Computed values

compound  symmetry  method  heat of formation [eV/atom]
YZnIn2  P4/mmm  PET-OMat-S (machine-learned potential)  -0.38
Ni2CaSi  P63/mmc  AM05  -0.53
Ru6GeSi2  P-6  AM05  -0.22
IrNaSe2  P-3m1  PBEsol  -0.60